{"formula": "In2AlGaN4", "sg": "P3m1", "case": "+1.6% uniaxial strain along [11-20]", "xc": "GGA-PBEsol", "average volume per atom [Å3/atom]": 13}
{"formula": "AgScSe₂", "sg": "I4₁/amd", "case": "+1% uniaxial strain along [110]", "xc": "MACE-MPA-0 (machine-learned potential)", "average volume per atom [Å3/atom]": 23}